DFT results

Compound, Space group, System, Theory, Remark, Result
baddeleyite-type hafnia, -, "Rh in an interstitial position, charge 0, spin 1/2, about C1 symmetry, nucleus: Rh with 5 O at 2.11 to 2.44 Å and 2 Hf at 2.46 to 2.52 Å, part of the defect and with the most spin", DFT-HSE06, this charge is never the stable one, net spin on the atom (in its Voronoi cell) 0.796 electrons; net s spin on the atom (in its PAW sphere) -0.003 electrons; net d spin on the atom (in its PAW sphere) 0.801 electrons; net f spin on the atom (in its PAW sphere) 0.001 electrons
3C-SiC, F-43m, "Cr on Si's site, 3C polytype, charge +1, spin 1/2, about D2d symmetry, nucleus: C with 4 Si at 1.88 to 1.89 Å, 3.62 Å from the atom with the most spin, mean of 4 alike", r2SCAN on HSE06 geometries, -, net spin on the atom (in its Voronoi cell) -0.007 electrons
diamond cubic Si, Fd-3m, "Au on Si's site next to interstitial Fe, charge +1, spin 1, about Cs symmetry, nucleus: Si with 3 Si at 2.36 to 2.38 Å, 1 Au at 2.49 Å and 1 Fe at 2.57 Å, 2.57 Å from the atom with the most spin, mean of 2 alike", r2SCAN on HSE06 geometries, may be spin-contaminated, net spin on the atom (in its Voronoi cell) -0.043 electrons
ordered Hf0.5Zr0.5O2, "Pc, no. 7", "Si-W pair (Si_Hf–W_Hf), polar orthorhombic phase, Hf and Zr in alternate (001) planes, charge 0, spin 1, about C1 symmetry, nucleus: W with 7 O at 1.97 to 2.37 Å, part of the defect and with the most spin", r2SCAN on HSE06 geometries, -, net spin on the atom (in its Voronoi cell) 1.444 electrons